Computed values

Q: What does PBE0-D3(BJ)//ωB97X-D3(BJ) give for the gas-phase ion-pair formation e⁻ + TiCl(OEt) → Ti(OEt)⁺ + Cl⁻ + e⁻ (remark: not checked against measurements)?
A: The thermochemical threshold energy at 0 K is 7.72 eV.

Q: What does PBE0-D3(BJ)//ωB97X-D3(BJ) give for the gas-phase ion-pair formation e⁻ + GeH2(iBu) → GeH2⁻ + iBu⁺ (rearranged) + e⁻ (remark: not checked against measurements)?
A: The thermochemical threshold energy at 0 K is 7.39 eV.

Task: estimate the r2SCAN-D4//ωB97X-D3(BJ) result for electron-induced dipolar dissociation (DD) of an isolated SiBr molecule into Si⁺ and Br⁻ (remark: not checked against measurements).
Answer: thermochemical threshold energy at 0 K 8.81 eV

Q: What does PBE0-D3(BJ)//ωB97X-D3(BJ) give for the gas-phase DEA channel TiF$_4$(thf) + e⁻ → TiF$_4$⁻ + THF (thf: tetrahydrofuran) (remark: not checked against measurements)?
A: The thermochemical threshold energy at 0 K is -0.90 eV.

Task: estimate the CCSD(T)//ωB97X-D3(BJ) result for the gas-phase dissociative ionization e⁻ + WO2(NH2)2 → WO2(NH2)⁺ + NH2 + 2 e⁻ (remark: not checked against measurements).
Answer: thermochemical threshold energy at 0 K 12.85 eV

Q: What does r2SCAN-D4//ωB97X-D3(BJ) give for dissociative electron attachment to gas-phase C$_2$F$_5$CH=CH$_2$ giving F⁻ + CF$_3$CFCHCH$_2$ (parent molecule: 3,3,4,4,4-pentafluoro-1-butene) (remark: not checked against measurements)?
A: The thermochemical threshold energy at 0 K is 0.88 eV.

Q: What does r2SCAN-D4//ωB97X-D3(BJ) give for the polar dissociation of an isolated SiCl$_3$(OH) molecule to SiCl$_2$(OH)⁺ and Cl⁻ by electron impact (remark: not checked against measurements)?
A: The thermochemical threshold energy at 0 K is 8.72 eV.

Task: estimate the B2GP-PLYP-D3(BJ)//ωB97X-D3(BJ) result for the gas-phase dissociative electron attachment e⁻ + In(EtCp)Me → InMe⁻ + EtCp (remark: not checked against measurements).
Answer: thermochemical threshold energy at 0 K 1.12 eV